DFT results

With PBEsol, we obtain for a neutral Zn-on-Ir antisite defect in YIrZn (#63) (pure-element reservoirs, 36-atom supercell) a formation enthalpy of 0.71 eV.
Calculations on a neutral Mg-on-Si antisite defect in antifluorite Mg<sub>2</sub>Si (Si-rich limit, 48-atom supercell) with r2SCAN yield a formation enthalpy of 3.55 eV.